Simulation summary

NiAg2Zn3 (space group P4/mmm, tetragonal) / GGA-PBEsol (remark: without LO-TO splitting) / top optical phonon: 224 cm⁻¹
InAl3BN5 (space group R3m, rhombohedral) / PET-OMat-S (machine-learned potential) / volume: 10.7 Å³ per atom
RuCuAl6 (space group Fm-3m, cubic) / HSE06 / energy of formation: -0.20 eV per atom
Ca2MgSbAs (space group Cmc2_1, orthorhombic) / PET-OMAD-S (machine-learned potential) / lowest optical phonon at the zone centre (negative if imaginary): 65.47 cm⁻¹